Computed values

| Formula | Space group | System | Functional | Result |
|---|---|---|---|---|
| Ba3NiRu2O9 | P63/mmc | (10-10) surface, ending in half a plane of Ba2Ni2 over O | r²SCAN+U | specific surface energy 0.9 J m-2 |
| Sr₃Pd₂Sn₄ (001) | C2/m | Sn-terminated, with Sr beneath and, on the other side, Pd-terminated, with Sn beneath | DFT-r2SCAN | mean surface energy γ 0.63 J m-2; mean tensile surface stress averaged over in-plane directions 0.5 N/m |